Calculated properties

Task: estimate the r²SCAN+D3(BJ) result for P4S5 in P21/m (+1.5% uniaxial strain along [001]).
Answer: d<sub>max</sub> from S to its first coordination shell 2.129 Å and average strain perpendicular to the loading direction -0.445 %

Q: What does PBE+D3(BJ) give for WSeS (tungsten sulfoselenide) in Cm (+2% (001) biaxial strain)?
A: The d<sub>max</sub> from S to its first coordination shell is 2.423 Å and the lattice strain perpendicular to the (001) planes is -1.058 %.

Q: What does DFT (PBEsol) give for Sn<sub>4</sub>S<sub>3</sub>Se in Cmmm?
A: The d<sub>max</sub> from S to its first coordination shell is 2.898 Å.

Q: What does DFT (r2SCAN) give for Pb4S3Se in Pmmm (-3.6% biaxial strain in the (001) plane)?
A: The d<sub>max</sub> from S to its first coordination shell is 3.013 Å and the lattice strain perpendicular to the (001) planes is 2.868 %.

Q: What does rev-vdW-DF2 give for Pd2Se3S in P21 (+0.5% uniaxial strain along [010])?
A: The d<sub>max</sub> from S to its first coordination shell is 2.389 Å and the average strain perpendicular to the loading direction is -0.326 %.

Q: What does DFT (PBE) give for In<sub>4</sub>S<sub>5</sub>Se in C2 (at a pressure of 1 GPa)?
A: The d<sub>max</sub> from S to its first coordination shell is 2.779 Å and the volumetric change is -1.410 %.

Task: estimate the PBE+D3(BJ) result for PtSSe in C2/m (-1.5% [001] uniaxial strain).
Answer: d<sub>max</sub> from S to its first coordination shell 2.409 Å and average strain perpendicular to the loading direction 0.688 %

Task: estimate the DFT (PBE) result for AgCuS<sub>2</sub> in P2<sub>1</sub>/c (+0.75% (001) biaxial strain).
Answer: d<sub>max</sub> from S to its first coordination shell 2.545 Å and lattice strain perpendicular to the (001) planes -0.824 %

Q: What does PBE+D3(BJ) give for Mo<sub>2</sub>S<sub>3</sub>Te in Imm2?
A: The d<sub>max</sub> from S to its first coordination shell is 2.418 Å.

Q: What does DFT (r2SCAN) give for orthorhombic ordered GaTe0.25Se0.25S0.5 in No. 42 (under uniaxial strain of -0.5% in the [001] direction)?
A: The d<sub>max</sub> from S to its first coordination shell is 2.305 Å and the average strain perpendicular to the loading direction is 0.078 %.

Task: estimate the PBE+D3(BJ) result for ZrPtS<sub>4</sub> in C2/m (+1.5% (100) biaxial strain).
Answer: d<sub>max</sub> from S to its first coordination shell 2.575 Å and lattice strain perpendicular to the (100) planes -1.183 %

Task: estimate the r²SCAN+D3(BJ) result for BiSbS<sub>3</sub> in Immm (at a pressure of 4 GPa).
Answer: d<sub>max</sub> from S to its first coordination shell 2.817 Å and volumetric change -7.554 %

Q: What does DFT (PBEsol) give for MnS<sub>2</sub> (manganese disulfide) in Pnnm?
A: The d<sub>max</sub> from S to its first coordination shell is 2.325 Å.

Task: estimate the PBE+D3(BJ) result for HfS<sub>3</sub> (hafnium trisulfide) in P2<sub>1</sub>/m (+3% (001) biaxial strain).
Answer: d<sub>max</sub> from S to its first coordination shell 2.742 Å and lattice strain perpendicular to the (001) planes -1.736 %

Task: estimate the DFT (r2SCAN) result for Cu<sub>3</sub>AsS<sub>4</sub> in Pmn2<sub>1</sub> (-1.6% (001) biaxial strain).
Answer: d<sub>max</sub> from S to its first coordination shell 2.287 Å and lattice strain perpendicular to the (001) planes 0.916 %

Q: What does DFT (PBEsol) give for NiTi<sub>2</sub>S<sub>2</sub>Se<sub>2</sub> in Cm (-2% [100] uniaxial strain)?
A: The d<sub>max</sub> from S to its first coordination shell is 2.486 Å and the average strain perpendicular to the loading direction is 0.539 %.